α-quartz SiO2 (P3221), Mg on Si's site next to interstitial Na, in its lowest form at each charge by HSEsol (remark: not checked against measurements) -> transition level above valence band (0/-1) 2.21 eV
monoclinic hafnium dioxide (P21/c), sulfur–strontium complex (S_O–Sr_Hf), lowest-energy structure taken separately for each charge by r²SCAN (remark: its two charges lie on unlike sites or axes; not checked against measurements) -> transition level above valence band (+2/0) 1.27 eV, pressure coefficient of the transition level's height above the valence band (+2/0) -9 meV/GPa, pressure coefficient of the transition level's depth below the conduction band (+2/0) 15 meV/GPa
α-Al2O3 (R-3c), Ge on Al's site, net spin 0 μB at charge -1 and 1 μB at charge -2 by r²SCAN (remark: one charge is never the lowest (negative U); this method missed its lab check) -> transition level above valence band (-1/-2) 6.96 eV, transition level below conduction band (-1/-2) 0.20 eV
ScAl7N8 (Cm), interstitial Pt, an ordered alloy by G0W0 from r2SCAN + r2SCAN relaxation energies (remark: a lower state may be missing; not converged with the cell's size; spin-orbit coupling matters here, and is left out; less sure for a partly filled d or f shell; the host's gap may be too narrow; not checked against measurements) -> transition level above valence band (+1/0) 1.44 eV, transition level above valence band (0/-2) 5.35 eV
Al3 N4 Y1 (Cm), beryllium-for-aluminum substitution (Be_Al), alloy with ordered site occupancy, 2a crystallographic site with 4 adjacent nitrogen atoms, 1.92 Å away on average by HSE06 (remark: the host's gap may be too narrow; not checked against measurements) -> transition level above valence band (0/-1) 1.31 eV, transition level below conduction band (0/-1) 2.42 eV
diamond-cubic germanium (Fd-3m), vacancy–lithium complex (V_Ge–Li_i), net magnetization 1 μB (q = -2), 0 μB (q = -3) by HSE06 -> transition level above valence band (-2/-3) 0.49 eV, transition level below conduction band (-2/-3) 0.30 eV
zinc-blende gallium monoarsenide, arsenic–copper complex (As_Ga–Cu_Ga), lowest-energy structure taken separately for each charge by r²SCAN -> transition level above valence band (0/-1) 0.74 eV, pressure coefficient of the transition level's height above the valence band (0/-1) 22 meV/GPa, pressure coefficient of the transition level's depth below the conduction band (0/-1) 89 meV/GPa
wurtzite GaN (P63mc), Ge on Ga's site next to a vacancy of N, net spin 0 μB at charge +2 and 1 μB at charge +1, in a metastable form at charge +1 by HSE06 (remark: the pair isn't bound at some charges) -> transition level above valence band (+2/+1) 2.24 eV, transition level below conduction band (+2/+1) 0.97 eV
wurtzite ZnO (P63mc), Re on Zn's site, net spin 2 μB at charge +3 and 3 μB at charge +2 by r²SCAN (remark: this method missed its lab check) -> transition level above valence band (+3/+2) 1.21 eV, transition level below conduction band (+3/+2) 0.05 eV
wurtzite AlN (P63mc), P on N's site, net spin 0 μB at charge +4 and 1 μB at charge +3 by HSE06 (remark: it has rearranged away from the named sites; the same atoms are lower as another defect; an unsure charge correction) -> transition level above valence band (+4/+3) 0.09 eV, transition level below conduction band (+4/+3) 5.50 eV
vacancy of Mo beside O on Te's site in free-standing monolayer 2H-MoTe2 by rev-vdW-DF2 (remark: such values missed their lab check) -> transition level above valence band (-1/-2) 1.42 eV, transition level below conduction band (-1/-2) -0.31 eV, transition level relative to the vacuum level (-1/-2) -3.66 eV
ordered Mg0.75Cd0.25Te (P-43m), tungsten-for-magnesium substitution (W_Mg), ordered alloy by DD-RSH-CAM (remark: spin-orbit coupling matters here, and is left out; less sure for a partly filled d or f shell) -> transition level above valence band (+2/+1) 1.03 eV, transition level below conduction band (+2/+1) 2.33 eV, transition level above valence band (+1/0) 1.75 eV, transition level below conduction band (+1/0) 1.60 eV, transition level above valence band (0/-1) 2.76 eV, transition level below conduction band (0/-1) 0.59 eV
ZrSiO4 (I41/amd), interstitial Ru by HSE06 (remark: a lower state may be missing; less sure for a partly filled d or f shell; the host's gap may be too narrow; this method missed its lab check) -> transition level above valence band (+4/+3) 0.48 eV, transition level below conduction band (+4/+3) 5.98 eV, transition level above valence band (+3/+2) 1.81 eV, transition level below conduction band (+3/+2) 4.65 eV, transition level above valence band (0/-2) 5.07 eV, transition level below conduction band (0/-2) 1.39 eV
ordered In0.25Al0.75As (P-43m), nickel-for-indium substitution (Ni_In), ordered alloy by HSE06 (remark: less sure for a partly filled d or f shell; this method missed its lab check) -> transition level above valence band (0/-1) 0.41 eV, transition level below conduction band (0/-1) 1.74 eV, transition level above valence band (-1/-2) 1.71 eV, transition level below conduction band (-1/-2) 0.45 eV
ordered Hf0.5Zr0.5O2 (Pc), lanthanum–strontium complex (La_Zr–Sr_Hf), ordered alloy, ground-state structure in each charge state by r²SCAN (remark: not checked against measurements) -> transition level above valence band (0/-1) 0.17 eV, pressure coefficient of the transition level's height above the valence band (0/-1) 2 meV/GPa, pressure coefficient of the transition level's depth below the conduction band (0/-1) 11 meV/GPa